gaseous HfCl4(NCMe), name: (acetonitrile)tetrachlorohafnium
functional: ωB97M-V//ωB97X-D3(BJ)
N 2p character of the excess-electron orbital in the rearranged anion: 35 %
C 2p character of the excess-electron orbital in the rearranged anion: 21 %
Hf 5d character of the excess-electron orbital in the rearranged anion: 18 %
Cl 3p character of the excess-electron orbital in the rearranged anion: 11 %
C 2s character of the excess-electron orbital in the rearranged anion: 4 %
portion of the attached electron's MO in the rearranged anion not spanned by the occupied free-atom shells: 7 %